Calculated properties

| Crystal | Space group | System | Functional | Remark | Work function [eV] |
|---|---|---|---|---|---|
| ZrPd₅Zn₄ | P4/mmm, #123 | (101) slab, 11.8 Å film | HSEsol | doubtful | 4.20 |